formula & space group & system & functional & remark & result & observed \\
\hline
IrSc$_{2}$Lu$_{4}$O$_{12}$ & P1 & - & HISS & - & cell volume per atom 12.2 Å³ per atom & - \\
ordered Ga$_{0.875}$Al$_{0.125}$P & Pm & neutral missing Ga atom (site 3 of 5), 32-atom cell, chemical potentials of the pure elements & MACE-MPA-0+D3(BJ) (machine-learned potential) & - & formation energy E$_{f}$ 3.01 eV & - \\
G-phase Al$_{16}$Ni$_{7}$Ti$_{6}$ & - & Zn dopant on an Al site (12-fold site), 1 in every 16 substituted & LDA & doubtful: it includes the strain energy of another functional's geometry & substitution energy 0.48 eV & - \\
InAg$_{2}$ & Pnma & - & r2SCAN+D4 & - & cell volume per atom 18.6 Å³ per atom & - \\
(110)-oriented La$_{2}$Mg surface & P4/mmm & 7.9 Å thin film & PBEsol & - & D(E) averaged from about 0.2 eV below to about 0.2 eV above E$_{F}$ 1.182 states/eV per atom & - \\
ZnMo$_{3}$ & Pm$\bar{3}$n & W dopant on a Mo site, 1 in every 24 substituted & HISS & - & D(E) averaged from about 0.4 eV below to about 0.4 eV above E$_{F}$ 0.460 states/eV per atom & - \\
Hf$_{5}$N$_{4}$ & I4/m & - & HSEsol & - & D(E) averaged from about 0.2 eV below to about 0.2 eV above E$_{F}$ 0.362 states/eV per atom & - \\
CsCl-type CoSc & - & Ti dopant on a Sc site, 1 in every 16 substituted & PBEsol+DMFT & - & largest persistent d-electron local moment in the paramagnet 0.201 μ_B; largest instantaneous d-shell magnetic moment 1.525 μ_B & - \\
PtCoIr$_{2}$ & P4mm & Pd dopant on a Co site, 1 in every 8 substituted & PBEsol & - & substitution energy 0.29 eV & - \\
chalcopyrite copper aluminum selenide & - & Sb dopant on an Al site, 1 in every 8 substituted & HSE06 & - & computed widest band gap in the vicinity of the Fermi level 1.538 eV; computed HOMO-LUMO gap 1.538 eV & undoped CuAlSe2 (I-42d): band gap 2.7 eV \\
(100)-oriented Au$_{2}$Pd$_{6}$Pt surface & C2/m & 16.7 Å thin film & EAM (force field) & - & surface energy per unit area 1.64 J m-2 & - \\
B20 AlPd & - & Mg dopant on an Al site, 1 in every 16 substituted & PBEsol & - & a 4.861 Å; average distance from the impurity site to the 7 nearest atoms 2.660 Å; ΔV/V (per-atom volumes) 0.680 % & - \\
(010)-oriented Ag$_{3}$TeSe$_{4}$ surface & Pmn2$_{1}$ & 14.5 Å thin film & PBEsol & - & computed energy gap 0.00 eV & - \\
Li$_{3}$Au$_{4}$ & Immm & - & HSE06 & - & cell volume per atom 15.7 Å³ per atom & - \\
SrH4N2 & I41/amd & (001) surface, 8.2 Å film & PBEsol+D3(BJ) & doubtful: it includes the strain energy of another functional's geometry & surface energy per unit area 0.56 J m-2 & - \\
La$_{2}$Ni$_{2}$FeRuAl$_{4}$ & P$\bar{4}$m2, tetragonal & - & r²SCAN & doubtful: it includes the strain energy of another functional's geometry & energy of mixing ΔE$_{mix}$ (reference states: LaNiRuAl$_{2}$ and LaNiFeAl$_{2}$, both in space group P4/nmm) -18.49 meV per atom & - \\
BiMg$_{2}$N & R$\bar{3}$m & neutral Bi interstitial, cell size N$_{atoms}$ = 28 & SOGGA11 & - & D(E) averaged from about 0.4 eV below to about 0.4 eV above E$_{F}$ 0.114 states/eV per atom & - \\
wurtzite AlN & P63mc & Au substituting for Al, 1 in 36 & HSE06 & - & computed widest band gap in the vicinity of the Fermi level 2.912 eV; computed HOMO-LUMO gap 0.000 eV; net spin magnetization integrated over the cell 2 μ_B; largest on-site spin moment 0.548 μ_B & undoped AlN (2H, P63mc): band gap 6.2 eV (300 K) \\
TiAl3 & I4/mmm & - & revTPSS & - & D(E) averaged from about 0.4 eV below to about 0.4 eV above E$_{F}$ 0.382 states/eV per atom & - \\
WMo8 & I4/mmm & (100) surface, 9.4 Å film & r²SCAN & - & surface energy per unit area 3.46 J m-2 & - \\
Pb$_{4}$BaSe$_{5}$ & Immm & - & HSE06 & - & cell volume per atom 30.8 Å³ per atom & - \\
TcCl3 & R-3m & Fe substituting for Tc, 1 in 6 & HSE06+D3(BJ) & doubtful: the cells may be in different spin or electronic states, so their differences needn't come from the stated change & computed widest band gap in the vicinity of the Fermi level 0.874 eV; computed HOMO-LUMO gap 0.874 eV; largest on-site spin moment 3.717 μ_B & - \\
MnSc$_{2}$Mg$_{2}$S$_{6}$ & - & thin film exposing the (110) face, thickness ≈ 10 Å, indices referred to the ordered cell, O substituted for the outermost S & HISS & doubtful: the result may have an error that comes from the set-up or the analysis & largest on-site spin moment 4.282 μ_B & - \\
AlAg$_{4}$Mg$_{3}$ & I4/mmm & - & rev-vdW-DF2 & - & D(E) averaged from about 0.4 eV below to about 0.4 eV above E$_{F}$ 0.239 states/eV per atom & - \\
Ga$_{4}$Zn$_{4}$YLa & Cmmm & - & r²SCAN & - & D(E) averaged from about 0.4 eV below to about 0.4 eV above E$_{F}$ 0.298 states/eV per atom; energy of mixing ΔE$_{mix}$ (reference states: YZn$_{2}$Ga$_{2}$ and LaZn$_{2}$Ga$_{2}$, both in space group I4/mmm) 5.481 meV per atom & - \\
(110)-oriented half-Heusler PtYbSb surface & - & 4.6 Å thin film & SOGGA & doubtful: it includes the strain energy of another functional's geometry & surface energy per unit area 0.86 J m-2 & - \\
AlAu$_{2}$Hf & P6$_{3}$/mmc & - & BEEF-vdW & doubtful: it includes the strain energy of another functional's geometry & formation energy -0.37 eV atom⁻¹ & - \\
ZrCuAl & P-62m & (10-10) surface, 11.3 Å film & HSE06 & - & computed energy gap 0.00 eV & - \\
AgLiTl$_{2}$IBrCl$_{2}$ & Pmm2 & - & PBEsol & - & effective mass of electrons 0.75 mₑ & - \\
SnMnSe$_{4}$ & P2/m & 2D slab, 2-layer slab & PBEsol+SOC & - & D(E) averaged from about 0.2 eV below to about 0.2 eV above E$_{F}$ 0.264 states/eV per atom; largest on-site spin moment 3.007 μ_B; largest absolute orbital contribution to an atom's magnetic moment 0.038 μ_B & - \\
Ti6V7 & R-3m & neutral Ti vacancy (14-fold site), 52-atom cell, V-rich & LDA & doubtful: it includes the strain energy of another functional's geometry & formation energy E$_{f}$ 2.83 eV & - \\
(010)-oriented alpha-osmium tetraphosphide surface & P2$_{1}$/c & 14.0 Å thin film & HISS & doubtful: it includes the strain energy of another functional's geometry & surface energy per unit area 1.88 J m-2 & - \\